First-principles data

At the r2SCAN level, FePuH4 (space group Cmcm) shows a magnetization M of 0.0 Bohr magnetons per atom.
According to r2SCAN+rVV10, C12H8CoN4O2 (space group P21/c) has a magnetization M of 0.0 Bohr magnetons per atom.
At the r2SCAN+U+rVV10 level, MnCuCs2Cl6 (space group P4/nmm) shows a magnetization M of 0.4 Bohr magnetons per atom.
According to r2SCAN, Zn3PdSc6 (space group P2_1/m) has a magnetization M of 0.1 Bohr magnetons per atom.
According to r2SCAN, IrAlPtO6 (space group P-31c) has a magnetization M of 0.2 Bohr magnetons per atom.
According to r2SCAN+U, Ca2CuO2F2 (space group I4/mmm) has a magnetization M of 0.0 Bohr magnetons per atom.
According to r2SCAN+U, Sr3CuMnO6 (space group C2/c) has a magnetization M of 0.0 Bohr magnetons per atom.
According to r2SCAN+rVV10, NbTe5 (space group Cmcm) has a magnetization M of 0.0 Bohr magnetons per atom.
According to r2SCAN, AuRh2Hf (space group P4/mmm) has a magnetization M of 0.1 Bohr magnetons per atom.
At the r2SCAN level, UBeSr2S5 (space group Cmc2_1) shows a magnetization M of 0.0 Bohr magnetons per atom.
According to r2SCAN, CaPuB2O6 (space group R-3) has a magnetization M of 0.4 Bohr magnetons per atom.
According to r2SCAN+U, SrGaWO5 (space group C2/c) has a magnetization M of 0.0 Bohr magnetons per atom.